According to PBEsol on HSE06 geometries, a Si(Zr)-Ti(Zr) pair in baddeleyite (ZrO2) (defect charge -1, electron spin 1/2, point symmetry ~C1) has a net spin on all the O atoms of 0.11 electrons, a net spin on all the Si atoms of 0.00 electrons, a net spin on all the Ti atoms of 0.79 electrons and a net spin on all the Zr atoms of 0.09 electrons.